formula & space group & system & method & result \\
\hline
Hf3 S2 Se2 Te2 & C2, no. 5 & 2D sheet, 1L & HSE06+D3 & calculated E$_{g}$ (direct) 1.889 eV \\
Cd6 S2 Se1 Te3 & Cm, no. 8 & - & Stillinger-Weber (force field) & bulk modulus 49 GPa \\
Pt5CdP & P4/mmm & Ga substituting for Cd, 1 in 4 & MGGAC & mean density of states in a window of roughly ±0.4 eV centred on E$_{F}$ 0.338 states/eV per atom \\
Ir2 Pt2 Rh3 & P$\bar{1}$, no. 2 & - & PBEsol & mean atomic volume 14.1 Å^3/atom \\